Task: estimate the DFT-PBE result for a nanosheet of MoReS4 (#6) (1L).
Answer: work function 4.48 eV

Task: estimate the AM05 result for the (100) surface of WMoSi4 (C2/m) (3.9 Å film).
Answer: work function 4.34 eV

Q: What does DFT (r2SCAN) give for a nanosheet of ZrCl (zirconium monochloride) (#166) (1L)?
A: The work function is 3.78 eV.

Task: estimate the DFT-PBE result for a (0001)-oriented WPb2 surface (#180) (5.0-Å-thick slab).
Answer: work function 4.05 eV